| Crystal | Symmetry | Case | Functional | Remark | Result | lab value |
|---|---|---|---|---|---|---|
| Cd3Hg2SeTe4 | R3m | -0.8% biaxial strain in the (10-10) plane | DFT (r2SCAN) | without LO-TO splitting | top zone-centre optical mode 167 1/cm | - |
| La2Ir2Ni | Immm | - | DFT (r2SCAN) | - | DOS within ~0.2 eV of E_F 0.459 states/eV per atom | - |
| Cs2Li2Cd2TeSe3 | C2 | - | DFT (PBEsol) | - | m_h* (harmonic average over directions) 0.497 m0; G_VRH 13.53 GPa; modulus of elasticity (Hill average) 33.94 GPa; maximum zone-centre vibrational frequency of the computational cell 326.5 1/cm; CsLiCdTe2–CsLiCdSe2 mixing energy (I-4m2 endmembers as reference) 7.262 meV/atom; Poisson's ratio (Hill) 0.254 | - |
| Sr2ScAuO6 | Fm-3m | - | vdW-DF3-opt1 | without LO-TO splitting | top zone-centre optical mode 791 1/cm | - |
| K5BrI4 | I4/mmm | - | DFT (LDA) | - | CBM effective mass 0.33 m0 | - |
| CaMgIn | P4/nmm | external pressure of 4 GPa | DFT (r2SCAN) | without LO-TO splitting | top zone-centre optical mode 269 1/cm | - |
| A-type Y2O3 | P-3m1 | +0.8% biaxial strain in the (0001) plane | mBEEF | - | calculated VBM–CBM gap 4.8 eV | unstrained Y2O3 (Ia-3): band gap 5.6 eV (approximate) |
| Rb2NaNbSe4 | I-42m | - | DFT (PBEsol) | - | crystallographic density D_x 4.034 g cm⁻³; ⟨d_NN⟩ 2.722 Å; cell length a 8.252 Å; c-axis length 7.287 Å; average nearest-neighbor distance at the 14-coordinate Rb site 3.751 Å | - |